Computed values

bare Al(111), ordered monolayer of the amine C12H27N (R-NH2 → RNH2*, R = dodecyl), 3.63 molecules per nm², 1 per cell | rev-vdW-DF2 (remark: this kind of calculation missed its lab check; such tilts were far too large) | cant angle of the chains from the surface normal: 49 degrees
pristine Pt(111), ordered monolayer of the carboxylic acid C13H10O2 (R-COOH → RCOO* + ½ H2, R = biphenyl-4-yl), 3.75 molecules per nm², 1 per cell | rev-vdW-DF2 (remark: this kind of calculation missed its lab check; such tilts were far too large) | cant angle of the chains from the surface normal: 30 degrees